compound	symmetry	system	method	remark	highest phonon wavenumber at q = 0 (without LO–TO splitting) [cm⁻¹]
YAu2Tl	Fm-3m, no. 225	under an applied pressure of 0.5 GPa	DFT-r2SCAN	without LO-TO splitting	125
CsCl-type CdY	-	-	optB88-vdW	without LO-TO splitting	119